Computed values

formula & system & theory & remark & thermochemical reaction threshold ΔE(0 K) [eV] \\
\hline
gas-phase dissociative electron attachment e⁻ + SiH2(OiPr) → SiH2⁻ + OiPr & - & ωB97M-V//ωB97X-D3(BJ) & not checked against measurements & 2.66 \\
gas-phase reaction e + Si(O)HBr → SiHBr + O⁺ + 2e & - & PBE0-D3(BJ)//ωB97X-D3(BJ) & not checked against measurements & 19.70 \\
gas-phase reaction e + TiCl$_{2}$Br → TiClBr + Cl⁺ + 2e & - & CCSD(T)//ωB97X-D3(BJ) & not checked against measurements & 17.43 \\
gas-phase reaction e + WF$_{2}$(NH$_{2}$) → WF(NH$_{2}$) + F⁺ + 2e & - & B2GP-PLYP-D3(BJ)//ωB97X-D3(BJ) & not checked against measurements; a ground state's spin is unsure & 23.14 \\
the gas-phase dissociative electron attachment e⁻ + CHFI → CFI⁻ + H & - & r2SCAN-D4//ωB97X-D3(BJ) & not checked against measurements & 1.70 \\
gas-phase dissociative electron attachment e⁻ + AsH2(SMe) → AsH2 + SMe⁻ & - & r2SCAN-D4//ωB97X-D3(BJ) & not checked against measurements & 0.67 \\
gas-phase dissociative ionization e⁻ + ReMe → Re⁺ + CH3 + 2 e⁻ & - & CCSD(T)//ωB97X-D3(BJ) & not checked against measurements & 9.63 \\
dissociative electron capture by gaseous Si(SiH$_{3}$)$_{2}$ to form the Si(SiH$_{3}$)⁻ anion and neutral SiH$_{3}$ & - & ωB97M-V//ωB97X-D3(BJ) & not checked against measurements & 1.09 \\
gas-phase dissociative electron attachment e⁻ + HfEtCl3 → HfEtCl2⁻ + Cl & - & ωB97M-V//ωB97X-D3(BJ) & not checked against measurements & 4.41 \\
the gas-phase dissociative electron attachment e⁻ + Sn(SiH3)2 → Sn(SiH3) + SiH3⁻ & - & r2SCAN-D4//ωB97X-D3(BJ) & not checked against measurements & 0.80 \\
dissociative electron capture by gaseous Ti(SH)$_{2}$ to form the Ti(SH)⁻ anion and neutral SH & - & r2SCAN-D4//ωB97X-D3(BJ) & not checked against measurements & 2.90 \\
gas-phase ion-pair formation e⁻ + HfCp(NMe2)3 → HfCp(NMe2)2⁺ + NMe2⁻ + e⁻ & - & ωB97M-V//ωB97X-D3(BJ) & not checked against measurements & 8.67 \\
gas-phase DEA reaction GeClBr$_{2}$ + e⁻ → GeClBr + Br⁻ & - & ωB97M-V//ωB97X-D3(BJ) & not checked against measurements & -1.91 \\
gas-phase ion-pair dissociation e⁻ + AuBr$_{3}$ → AuBr$_{2}$⁺ (rearranged) + Br⁻ + e⁻ & - & PBE0-D3(BJ)//ωB97X-D3(BJ) & not checked against measurements; a ground state's spin is unsure & 7.91 \\
the gas-phase dissociative electron attachment e⁻ + MgBr2 → MgBr + Br⁻ & - & B2GP-PLYP-D3(BJ)//ωB97X-D3(BJ) & not checked against measurements & 0.80 \\
gas-phase dissociative electron attachment e⁻ + Ga(tBu)3 → Ga(tBu)2 + tBu⁻ & - & PBE0-D3(BJ)//ωB97X-D3(BJ) & not checked against measurements & 2.60 \\
the gas-phase dissociative electron attachment e⁻ + LuMe3 → LuMe2⁻ + CH3 & - & ωB97M-V//ωB97X-D3(BJ) & not checked against measurements & 1.93 \\
gas-phase reaction e + OsOCl$_{2}$ → OsOCl + Cl⁺ + 2e & - & r2SCAN-D4//ωB97X-D3(BJ) & not checked against measurements; includes a large, rough spin-orbit shift & 16.86 \\
the gas-phase dissociative electron attachment e⁻ + MoOClI → MoOI + Cl⁻ & - & r2SCAN-D4//ωB97X-D3(BJ) & not checked against measurements & 0.92 \\
neutral loss of OCH$_{2}$CF$_{3}$ on electron ionization of gaseous TiCl$_{3}$(OCH$_{2}$CF$_{3}$) (products: TiCl$_{3}$⁺ + OCH$_{2}$CF$_{3}$ + 2 e⁻) & - & B2GP-PLYP-D3(BJ)//ωB97X-D3(BJ) & not checked against measurements & 13.00 \\
gas-phase ion-pair formation e⁻ + GeCl2(thf) → GeCl2⁻ + THF⁺ + e⁻ & thf: tetrahydrofuran & PBE0-D3(BJ)//ωB97X-D3(BJ) & not checked against measurements & 8.36 \\
ion-pair production in the gas phase (e + C$_{2}$H$_{5}$Br → CH$_{3}$CHBr⁺ + H⁻ + e) & parent molecule: bromoethane & PBE0-D3(BJ)//ωB97X-D3(BJ) & not checked against measurements & 11.22 \\
the gas-phase ion-pair formation e⁻ + CH2FCN → CHFCN⁺ + H⁻ + e⁻ & parent molecule: fluoroacetonitrile & PBE0-D3(BJ)//ωB97X-D3(BJ) & not checked against measurements & 13.06 \\
gas-phase DI channel e⁻ + P(O)H → 2e⁻ + PO⁺ + H & - & r2SCAN-D4//ωB97X-D3(BJ) & not checked against measurements & 11.30 \\